Calculated properties

BiSbSe2Te (R3m), sheet, 1 layer by PBEsol+D3(BJ) => ionization potential (IP) 5.7 eV
Al2As2In3Sb3 (Imm2, No. 44), (100) slab, 8.9 Å thick layer by DFT-LDA => ionization potential (IP) 4.8 eV
CdMgTe2 (R3m, No. 160), (11-20) slab, 4.6 Å thick layer by r²SCAN => ionization potential (IP) 5.9 eV
CrO4Ta (Pmn21, No. 31), (100) slab, 9.1 Å thick layer by HSE => ionization potential (IP) 6.7 eV